Simulation summary

Within PBEsol, the band of the antisymmetric P-H stretch of PH2 bonded to Si (one mode per cell) at the reacting site after the step PH3(g) → PH2* + H* (at two neighbouring top atoms (bare Si and bare Si)) on Si(111) slab with H atoms on the remaining surface sites (1.2 nm² surface cell) (remark: the product may have lower forms) is found to have a mean length of the stretching bonds of 1.437 Å.
The band of the O-H stretch of weakly hydrogen-bonded OH bonded to Si (one mode per cell) at the reacting site before the step O-H* + Ru(EtCp)(dmpd) → O-Ru(EtCp)* + Hdmpd (dmpd = 2,4-dimethylpentadienyl) on α-cristobalite SiO<sub>2</sub>(101) surface with 4.9 single silanol groups per nm² (1.6 nm² surface cell) was studied in rev-vdW-DF2, where its mean length of the stretching bonds equals 0.981 Å.
The band of the O-C stretch of CH3 bonded to O (one mode per cell) at the reacting site after the step N-H* + Hf(MeCp)2Me(OMe) → N-Hf(MeCp)2(OMe)* + CH4 on β-Si<sub>3</sub>N<sub>4</sub>(0001) surface terminated with 6.0 NH<sub>2</sub> and 6.0 NH per nm² (1.5 nm² surface cell) was studied in rev-vdW-DF2 (remark: the product may have lower forms), where its mean length of the stretching bonds equals 1.404 Å.
Within r2SCAN+rVV10, the band of the Si-O stretch of O bonded to two Al and Si (mixed with the skeletal bend at Si bonded to three C and O; one mode per cell) at the reacting site after the step O-H* + SiMe3(NMe2) → O-SiMe3* + HNMe2 on hydroxyl-terminated α-Al<sub>2</sub>O<sub>3</sub>(0001) (15.3 μ-OH/nm²) (1.4 nm² surface cell) (remark: the product may have lower forms) is found to have a mean length of the stretching bonds of 1.658 Å, a Cartesian force constant between the bond's two atoms (along the bond) of 21.4 eV/Å² and a share of the named motion in the band of 48 %.
The band of the antisymmetric Hf-Cl stretch of Cl bonded to Hf (2 modes per cell) at the reacting site after the step Ge-H* + HfCl4 → Ge-HfCl3* + HCl on H-terminated Ge(100)-(2×1) (one H per dimer atom) (1.3 nm² surface cell) was studied in r2SCAN+rVV10 (remark: the product may have lower forms), where its mean length of the stretching bonds equals 2.304 Å and its Cartesian force constant between the bond's two atoms (along the bond) equals 16.0 eV/Å².